First-principles data

Mg5RhPb (space group P4/mmm); r2SCAN; ΔH_f -0.25 eV/atom
Ba2Ge4Te3Se7 (space group Cc); G0W0 with spin-orbit coupling; calculated band gap 1.87 eV
Ho5CuBi3 (space group P6_3/mcm); r2SCAN; ΔH_f -0.74 eV/atom
NaYSnS4 (space group P2/c); HSEsol; calculated band gap 2.53 eV
MgZnSbI (space group P-3m1); HSE06; calculated minimum direct energy gap 1.29 eV
Sc3NbBe4Si4 (space group P-3m1); r2SCAN; theoretical density 3.61 g/cc; ΔE vs. competing phases 11 meV/atom; energy of cohesion 4.95 eV/atom; electronic density of states at the Fermi level N(E_F) 0.36 per eV per atom
SrPt4P6 (space group C2/c); r2SCAN; theoretical density 9.15 g/cc; ΔE vs. competing phases -25 meV/atom; energy of cohesion 5.01 eV/atom
Mg5Hf9N14 (space group C2/m); r2SCAN; ΔH_f -1.74 eV/atom
InSb2O6 (space group P4_2/mnm); PBEsol; mean atomic volume 12.7 Å3/atom
Ti5Al8B26 (space group P6/mmm); r2SCAN; bulk modulus B 216 GPa
Na2LiMg2In3 (space group P-4m2); r2SCAN; rigidity modulus 19.4 GPa; tensile modulus 48.6 GPa
YSF (space group P-6m2); r2SCAN; net spin moment 0.00 μB per atom